Q: What does r²SCAN give for O vacancy in the vicinity of the a-SiO₂/a-Al₂O₃ interface (2.1 Å into a-Al₂O₃ from interface 2, 3 Al neighbors (EF = E_VBM of a-Al₂O₃, μ set by O₂ molecules)) (remark: one site in one model; includes a wider rearrangement of the stack; not converged with the cell's size; a lower structure may be missing; not checked against measurements)?
A: The formation energy (charge +2) is 1.33 eV.